At the r2SCAN+rVV10 level, a free-standing (100) film of 6 cation layers cut from polar orthorhombic (Pca21) Hf0.5Zr0.5O2 (polar axis c, Hf and Zr in alternate planes, 1×2 cell, bare, doped with 1 Ta for Hf and 1 N for O per 51 Å² cell, dopants in the second cation layer at the face with the lower vacuum level before doping) (remark: not checked against measurements; the doped film is only metastable) shows a solution energy (taking up monoclinic TaON and giving off monoclinic HfO2) of 0.374 eV per Ta and a change on doping in the vacuum-level step (face with the higher vacuum level before doping minus face with the lower vacuum level before doping) of 0.07 eV.